1. K$_{2}$La$_{2}$O$_{2}$Br$_{5}$ (I4/mmm, tetragonal): r²SCAN V/N 27 Å³ per atom